{"formula": "Ta-Mo compound TaMo", "sg": "Fd-3m, cubic", "xc": "PBEsol+SOC", "mean density of states in a window of roughly ±0.2 eV centred on EF [states/eV per atom]": 0.707}